DFT results

| Compound | Symmetry | Case | Theory | Maximum minus minimum axial CTE (300–700 K, MD with a DFT-corrected MLIP) [10⁻⁶/K] |
|---|---|---|---|---|
| Ba2BiSb2 | Immm | temperature: 700 | PET-MAD corrected by r2SCAN+rVV10 | 9.8 |